Interstitial cobalt (Co(i)) diffusion in monoclinic zirconium dioxide (path: the lowest for long-range travel within one plane, charge +3) was studied in r2SCAN meta-GGA (remark: a change of spin could lower the barrier; a rival form or path lies close; the supercell may bias an open shell's anisotropy; not checked against measurements), where its dE_m/dε for in-plane biaxial strain, (001) plane (ε > 0 in tension) equals 22 meV/% and its strain derivative of the migration barrier for uniaxial stress along [100] (tensile strain positive) equals -74 meV/%.